First-principles data

Crystal & System & Functional & Bader charge of Cl (ground state) [e] & Bader charge of Cl (with the core hole, counting its charge) [e] & Adsorbate's gain of Bader electrons with the core hole (which overstates the charge transfer) & Range of the initial-state Cl 2p3/2 shifts over the like atoms (highest less lowest) [eV] \\
\hline
α-cristobalite SiO2(101) with 4.9 OCH3 per nm² & Cl atom (bonded to Hf; one of 4 alike) of intact adsorbed HfCl4, coverage 0.61 per nm² & r2SCAN on r2SCAN+rVV10 geometries & -0.64 & 0.06 & 0.11 & 0.52 \\